1. triclinic Mn2Sb3O5I3 in No. 2: r²SCAN+U+rVV10 net magnetization 0.00 μ_B/atom
2. tetragonal RhPd2Zn3 in No. 123: r²SCAN imaginary part of the dielectric constant due to interband transitions at 3 eV 9.9, imaginary part of the dielectric constant due to interband transitions at 5 eV 5.9